DFT results

Formula & Symmetry & Case & Method & Remark & Electronic DOS in a window of about ±0.4 eV centered on the Fermi energy [states/eV per atom] \\
\hline
TaWS$_{4}$ & P$\bar{6}$m2 & P dopant on a S site (PS) (next to 3 Ta), biaxial ε$_{∥}$ = +1% on (0001), 25% P & AM05 & doubtful: the average over energy may be far from the value at the Fermi level itself, and can even change the other way & 0.422 \\